* C$_8$H$_{26}$Al$_2$N$_4$ (P$\bar{1}$, No. 2): mBEEF (remark: doubtful: it includes the strain energy of another functional's geometry) ΔE$_f$ -0.23 eV/atom
* TiWO$_5$ (C2/c, No. 15): r²SCAN (remark: doubtful: it includes the strain energy of another functional's geometry) ΔE$_f$ -2.66 eV/atom
* SnSTe (P2/m, No. 10): RPA@r²SCAN ΔE$_f$ -0.32 eV/atom
* CdGeMg$_2$O$_4$ (Pmm2, No. 25): rev-vdW-DF2 ΔE$_f$ -1.70 eV/atom
* RuWMoO8 (Cm): LDA (remark: doubtful: it includes the strain energy of another functional's geometry) ΔE$_f$ -2.14 eV/atom
* La$_2$Co$_4$GeSb$_3$ (P$\bar{4}$m2, No. 115): revTPSS (remark: doubtful: it includes the strain energy of another functional's geometry) ΔE$_f$ -0.58 eV/atom
* Nb$_4$TiC$_4$ (I4/m, No. 87): MACE-MPA-0 (machine-learned potential) ΔE$_f$ -0.67 eV/atom
* ordered Mg$_{0.25}$Zn$_{0.75}$Se (P$\bar{4}$3m, No. 215): r²SCAN+SOC ΔE$_f$ -0.99 eV/atom
* Pd3Ga (P63/mmc): MACE-MPA-0 (machine-learned potential) ΔE$_f$ -0.47 eV/atom
* Ti2MnFePd2Al2 (P-4m2): MACE-MPA-0 (machine-learned potential) ΔE$_f$ -0.51 eV/atom
* dry ice (CO$_2$): mBEEF (remark: doubtful: it includes the strain energy of another functional's geometry) ΔE$_f$ -1.43 eV/atom
* Al$_5$Pt$_4$Mn (P4/mmm, No. 123): LDA (remark: doubtful: it includes the strain energy of another functional's geometry) ΔE$_f$ -0.79 eV/atom